Simulation summary

According to r2SCAN-D4//ωB97X-D3(BJ), the gas-phase dissociative electron attachment e⁻ + TiCl3(OSiMe3) → TiCl2(OSiMe3)⁻ + Cl (remark: not checked against measurements) has a thermochemical threshold E_th(0 K) of 3.01 eV. According to r2SCAN-D4//ωB97X-D3(BJ), the reaction Rh(NH3)(g) + e⁻ → Rh(g) + NH3⁺(g) + 2e⁻ (remark: not checked against measurements; a ground state's spin is unsure; an atom's spin-orbit lowering may be too small) has a thermochemical threshold E_th(0 K) of 10.72 eV.